With DFT-HSE06, we obtain for Si on Hf's site next to interstitial O in HfO2 in Pca21 (in its lowest form at each charge) (remark: not checked against measurements) a trace of the relaxation volume tensor for q = +1, E_F at the VBM of 5.3 Å^3 and a relaxation volume ΔV_rel of the +1 charge state, Fermi energy at the conduction band edge of 6.7 Å^3.

With DFT-HSE06, we obtain for Si-site Mn (MnSi) in 4H-carborundum in P6_3mc (in its lowest form at each charge) (remark: not checked against measurements) a trace of the relaxation volume tensor for q = -1, E_F at the VBM of 5.2 Å^3, a relaxation volume ΔV_rel of the -1 charge state, Fermi energy at the conduction band edge of 4.9 Å^3, a formation energy shift per percent of tensile biaxial (001) strain, q = -1, at E_F = E_V of -178 meV/% and a formation energy strain slope, uniaxial tension ∥ [100], q = -1, E_F − E_VBM = 0 of -70 meV/%.

Calculations on a Si self-interstitial (Si_i) in alpha-quartz silicon(IV) oxide in P3_221 (in its lowest form at each charge) with DFT-HSE06 (remark: not checked against measurements) yield a trace of the relaxation volume tensor for q = +2, E_F at the VBM of 17.8 Å^3, a relaxation volume ΔV_rel of the +2 charge state, Fermi energy at the conduction band edge of 51.4 Å^3, a formation energy shift per percent of tensile biaxial (001) strain, q = +2, at E_F = E_V of -84 meV/%, a lowest slope of formation energy vs. tensile strain among defect orientations, uniaxial stress along [100], charge +2, Fermi level at the valence band maximum of -95 meV/% and a max. dE_f/dε over orientations (uniaxial stress ∥ [100], tensile ε > 0, q = +2, E_F = E_VBM) of 5 meV/%.

With DFT-HSE06, we obtain for an interstitial N atom (N_i) in magnesium monoxide (MgO) (in the lowest form on its migration path) (remark: not checked against measurements) a trace of the relaxation volume tensor for q = +1, E_F at the VBM of 15.0 Å^3 and a relaxation volume ΔV_rel of the +1 charge state, Fermi energy at the conduction band edge of 25.4 Å^3.

With DFT-r2SCAN, we obtain for the vacancy–F complex (VO–FO) in alpha-aluminum(III) oxide (in the lowest form on its migration path) (remark: a rival form or path lies close; a doubtful electronic state; not checked against measurements) a trace of the relaxation volume tensor for q = +1, E_F at the VBM of 0.0 Å^3 and a relaxation volume ΔV_rel of the +1 charge state, Fermi energy at the conduction band edge of 7.9 Å^3.

Calculations on a Zn-on-Ga antisite defect (ZnGa) in indium gallium zinc oxide (InGaZnO4) in P2/m (with its cations ordered, in its lowest form at each charge) with DFT-HSE06 (remark: not checked against measurements) yield an Ω_rel at q = 0 of 3.8 Å^3.

With DFT-r2SCAN, we obtain for the H–As complex (H_i–As_Ge) in tetragonal germanium(IV) oxide (in its lowest form at each charge) (remark: the pair may not be bound; not checked against measurements) a trace of the relaxation volume tensor for q = +2, E_F at the VBM of 3.5 Å^3, a relaxation volume ΔV_rel of the +2 charge state, Fermi energy at the conduction band edge of 19.9 Å^3, a formation energy shift per percent of tensile biaxial (001) strain, q = +2, at E_F = E_V of -95 meV/%, a lowest slope of formation energy vs. tensile strain among defect orientations, uniaxial stress along [100], charge +2, Fermi level at the valence band maximum of -65 meV/% and a max. dE_f/dε over orientations (uniaxial stress ∥ [100], tensile ε > 0, q = +2, E_F = E_VBM) of 15 meV/%.

With DFT-PBEsol, we obtain for an interstitial Sn atom (Sn_i) in elemental silicon (Si) (in the lowest form on its migration path) (remark: the same calculation in r2SCAN missed its lab check) a trace of the relaxation volume tensor for q = +2, E_F at the VBM of 23.0 Å^3 and a relaxation volume ΔV_rel of the +2 charge state, Fermi energy at the conduction band edge of 17.0 Å^3.

Calculations on O hopping between interstitial positions in ruthenium monosilicide (RuSi) in Pm-3m (at the highest saddle for diffusion in three dimensions, O next to 1 Si and 2 Ru) with DFT-r2SCAN (remark: rough, from a coarse k-mesh) yield a relaxation volume of 13.0 Å^3.

Calculations on the nitrogen monovacancy at a (111) CTB (coherent twin boundary) centered on a cation layer in titanium(III) nitride (TiN) in Fm-3m with DFT-r2SCAN yield a defect relaxation volume away from the fault, in the bulk-like region of -0.4 Å^3.

Calculations on Al on Pt's site in Pt2Al3 in P-3m1 with DFT-r2SCAN yield a defect relaxation volume (135-site supercell) of 4.7 Å^3 and a Bader charge of the Al antisite atom of 0.43 e.

With DFT-r2SCAN, we obtain for an interstitial H atom (H_i) in vanadium disilicide (VSi2) in P6_222 a defect relaxation volume (243-site supercell) of 2.8 Å^3, a shortest defect–V distance of 1.76 Å and a Q_Bader(H), defect atom of -0.69 e.

Calculations on Hg on Ga's site in beta-Ga2O3 in C2/m (in its lowest form at each charge) with DFT-r2SCAN (remark: not checked against measurements) yield an Ω_rel at q = 0 of 11.4 Å^3.

With DFT-r2SCAN, we obtain for Ni-site Hf (HfNi) in nickel monosilicide (NiSi) in Pnma a defect relaxation volume (192-site supercell) of 15.0 Å^3, a shortest defect–Si distance of 2.50 Å, an off-centre displacement of the Hf defect atom from its site of 0.28 Å and a Q_Bader(Hf), defect atom of 1.39 e.

Calculations on the H–vacancy complex (H_i–V_Si) in zircon-type hafnium(IV) silicate (in its lowest form at each charge) with DFT-HSE06 (remark: not checked against measurements) yield a trace of the relaxation volume tensor for q = -3, E_F at the VBM of 9.8 Å^3, a relaxation volume ΔV_rel of the -3 charge state, Fermi energy at the conduction band edge of -2.1 Å^3, a formation energy shift per percent of tensile biaxial (001) strain, q = -3, at E_F = E_V of -125 meV/%, a lowest slope of formation energy vs. tensile strain among defect orientations, uniaxial stress along [100], charge -3, Fermi level at the valence band maximum of -69 meV/% and a max. dE_f/dε over orientations (uniaxial stress ∥ [100], tensile ε > 0, q = -3, E_F = E_VBM) of -49 meV/%.

With DD-r2SCAN, we obtain for O-site S (SO) in hafnium zirconate (HfZrO4) in Pc (an ordered alloy, in its lowest form at each charge) (remark: not checked against measurements) an Ω_rel at q = 0 of 9.3 Å^3, a biaxial strain coefficient of the formation energy, (001) plane, tensile strain positive, charge state q = 0 of -235 meV/% and a strain derivative of the defect formation energy under uniaxial tension along [100], charge state 0 of -77 meV/%.

With DFT-PBEsol, we obtain for N on O's site next to a vacancy of O in hexagonal La2O3 in P-3m1 (in the lowest form on its migration path) (remark: a rival form or path lies close; not checked against measurements) a trace of the relaxation volume tensor for q = -1, E_F at the VBM of 8.9 Å^3 and a relaxation volume ΔV_rel of the -1 charge state, Fermi energy at the conduction band edge of 8.6 Å^3.

With DFT-r2SCAN, we obtain for the F–Al complex (FO–AlSn) in cassiterite (tin(IV) oxide) (in its lowest form at each charge) (remark: not checked against measurements) an Ω_rel at q = 0 of -7.1 Å^3, a biaxial strain coefficient of the formation energy, (001) plane, tensile strain positive, charge state q = 0 of 75 meV/% and a strain derivative of the defect formation energy under uniaxial tension along [100], charge state 0 of 15 meV/%.

Calculations on N-site Ge (GeN) in beta-trisilicon tetranitride (in its lowest form at each charge) with DFT-r2SCAN (remark: not checked against measurements) yield a trace of the relaxation volume tensor for q = -1, E_F at the VBM of 12.8 Å^3, a relaxation volume ΔV_rel of the -1 charge state, Fermi energy at the conduction band edge of 10.5 Å^3, a formation energy shift per percent of tensile biaxial (001) strain, q = -1, at E_F = E_V of -271 meV/%, a lowest slope of formation energy vs. tensile strain among defect orientations, uniaxial stress along [100], charge -1, Fermi level at the valence band maximum of -232 meV/% and a max. dE_f/dε over orientations (uniaxial stress ∥ [100], tensile ε > 0, q = -1, E_F = E_VBM) of 116 meV/%.

Calculations on off-center N_Rh in rhodium aluminide (RhAl) in Pm-3m with DFT-r2SCAN yield a defect relaxation volume (216-site supercell) of -0.6 Å^3, a shortest defect–Al distance of 1.95 Å, an off-centre displacement of the N defect atom from its site of 1.20 Å and a Q_Bader(N), defect atom of -2.25 e.

With DD-r2SCAN, we obtain for the H–B complex (H_i–B_Ga) in gallium mononitride (GaN) (in its lowest form at each charge) (remark: not checked against measurements) a trace of the relaxation volume tensor for q = +1, E_F at the VBM of -4.5 Å^3, a relaxation volume ΔV_rel of the +1 charge state, Fermi energy at the conduction band edge of 1.5 Å^3, a formation energy shift per percent of tensile biaxial (001) strain, q = +1, at E_F = E_V of 5 meV/%, a lowest slope of formation energy vs. tensile strain among defect orientations, uniaxial stress along [100], charge +1, Fermi level at the valence band maximum of -42 meV/% and a max. dE_f/dε over orientations (uniaxial stress ∥ [100], tensile ε > 0, q = +1, E_F = E_VBM) of 88 meV/%.

With DFT-PBEsol, we obtain for Au on Ag's site in Ag in Fm-3m (remark: this method missed its lab check) a relaxation volume of 0.2 Å^3, a rate of change of formation energy with (111) in-plane biaxial tensile strain of -2 meV/% and a strain coefficient of the formation energy for uniaxial stress along [100], tension positive of 0 meV/%.

Calculations on a monovacancy (VNb) in columbium (Nb) with DFT-PBEsol (remark: this method missed its lab check) yield a relaxation volume of -7.9 Å^3.

Calculations on Sb on N's site in wurtzite AlN in P63mc (in its lowest form at each charge) with DFT-r2SCAN (remark: not checked against measurements) yield an Ω_rel at q = 0 of 24.4 Å^3, a biaxial strain coefficient of the formation energy, (001) plane, tensile strain positive, charge state q = 0 of -501 meV/% and a strain derivative of the defect formation energy under uniaxial tension along [100], charge state 0 of -179 meV/%.

Calculations on the H–F complex (H_i–F_i) in baddeleyite (zirconium(IV) oxide) (in its lowest form at each charge) with DD-r2SCAN (remark: not checked against measurements) yield a trace of the relaxation volume tensor for q = +1, E_F at the VBM of 0.6 Å^3 and a relaxation volume ΔV_rel of the +1 charge state, Fermi energy at the conduction band edge of 1.0 Å^3.

With DFT-r2SCAN, we obtain for interstitial H in zinc-blende InP in F-43m (in its lowest form at each charge) a trace of the relaxation volume tensor for q = +1, E_F at the VBM of 14.1 Å^3, a relaxation volume ΔV_rel of the +1 charge state, Fermi energy at the conduction band edge of 27.8 Å^3, a formation energy shift per percent of tensile biaxial (001) strain, q = +1, at E_F = E_V of -55 meV/%, a lowest slope of formation energy vs. tensile strain among defect orientations, uniaxial stress along [110], charge +1, Fermi level at the valence band maximum of -37 meV/% and a max. dE_f/dε over orientations (uniaxial stress ∥ [110], tensile ε > 0, q = +1, E_F = E_VBM) of -18 meV/%.

Calculations on Mo on Sc's site in L12 Al3Sc in Pm-3m with RPBE (remark: not checked against measurements) yield a relaxation volume of -10.6 Å^3, a rate of change of formation energy with (001) in-plane biaxial tensile strain of 86 meV/% and a strain coefficient of the formation energy for uniaxial stress along [100], tension positive of 35 meV/%.

Calculations on Co-site Sn (SnCo) in cobalt disilicide (CoSi2) in Fm-3m with DFT-r2SCAN yield a defect relaxation volume (192-site supercell) of 20.4 Å^3, a shortest defect–Si distance of 2.62 Å and a Q_Bader(Sn), defect atom of -0.29 e.

With DFT-r2SCAN, we obtain for substitutional W (WIr) in iridium (Ir) (remark: the same calculation in PBEsol missed its lab check) a relaxation volume of 1.4 Å^3, a rate of change of formation energy with (111) in-plane biaxial tensile strain of -48 meV/% and a strain coefficient of the formation energy for uniaxial stress along [100], tension positive of -14 meV/%.

Calculations on Si-site S (SSi) in cobalt monosilicide (CoSi) in P2_13 with DFT-r2SCAN yield a defect relaxation volume (216-site supercell) of 1.0 Å^3, a shortest defect–Co distance of 2.23 Å and a Q_Bader(S), defect atom of -0.69 e.

With r2SCAN (VASP), we obtain for Ca_Au at the (111) intrinsic stacking fault in gold (Au) in Fm-3m a defect relaxation volume away from the fault, in the bulk-like region of 7.3 Å^3.

Calculations on Au on Ta's site in Ta in Im-3m with DFT-PBEsol (remark: this method missed its lab check) yield a relaxation volume of -1.7 Å^3, a rate of change of formation energy with (110) in-plane biaxial tensile strain of 20 meV/% and a strain coefficient of the formation energy for uniaxial stress along [100], tension positive of 6 meV/%.